{"formula": "zinc-blende CSi", "case": "point defect N_i, uncharged, spin magnetic moment 1 μB", "xc": "PBEsol (partly with r²SCAN force constants) + T-matrix", "remark": "not checked against measurements; leaves out scattering by the defect's spin or reorientation; from a small supercell, whose images affect the defect strongly; rough, as its distortion may be an artifact of one k-point", "resonant phonon-scattering frequency [THz]": 4.4}
{"formula": "AsGa", "case": "point defect B_As, q = -2", "xc": "PBEsol (partly with r²SCAN force constants) + T-matrix", "remark": "not checked against measurements; the defect's scattering is probably a little low; a weak resonance can come from the cell's size", "resonant phonon-scattering frequency [THz]": 3.3}